First-principles data

With r2SCAN meta-GGA, we obtain for an interfacial Si dangling bond (O₂Si back-bonds) at the Si(111)/SiO₂ interface (1.4 Å into the amorphous SiO2 from interface 1, total charge -1, reaction: Si-H + H in a bond of the channel → bare Si + H2) (remark: one path at one site in one model; the bonds that change differ from those named; a lower spin state wasn't relaxed; the same calculation in HSE06 missed its lab check) a forward activation energy of 1.54 eV.